DFT results

## ZrTa2 in Fd-3m
r2SCAN meta-GGA results
Zr 4d projected DOS at the Fermi level (states/eV per Zr atom): 1.99
Ta 5d projected DOS at the Fermi level (states/eV per Ta atom): 1.42

## LaTiSi2O7 in C2
r2SCAN+U results
formation energy relative to the convex hull: 28 meV/atom
ρ_calc: 4.30 g/cm³

## Na6MnO4 in P63mc
r2SCAN+U results
heat of formation: -1.53 eV/atom

## V2IBr3 in C2/m
r2SCAN+U+rVV10 shifted to the HSE06 gap results
static refractive index n(0): 2.00
optical dielectric constant: 4.01
RI at 589 nm: 2.05
optical birefringence (λ → ∞): 0.066
optical birefringence at 589 nm: 0.076
Abbe no.: 27

## LiYbPd2Sn4 in Amm2
r2SCAN meta-GGA results
occupation n_5d per Yb atom: 1.9
Yb 5d-band center vs. EF (occupied states): -3.96 eV
occupation n_4f per Yb atom: 13.8
Yb 4f-band center vs. EF (occupied states): -0.34 eV
occupation n_4d per Pd atom: 9.3
Pd 4d-band center vs. EF (occupied states): -3.64 eV

## TlYO3 in R-3
r2SCAN meta-GGA results
hole effective mass in the ab plane: 3.1 m_e
hole effective mass along the c axis: 3.3 m_e

## Li2Ga in Cmcm
r2SCAN meta-GGA results
Ga–Ga nearest-neighbor distance: 2.59 Å
minimum Li–Ga interatomic distance: 2.65 Å
Li–Li nearest-neighbor distance: 2.67 Å

## β-Ti(H2PO4)(PO4)
r2SCAN+rVV10 results
formation energy relative to the convex hull: 9 meV/atom
cohesive energy of the solid: 5.38 eV/atom
ρ_calc: 2.67 g/cm³
experimental value: Ti(H2PO4)(PO4) (α): density = 2.44 g/cm³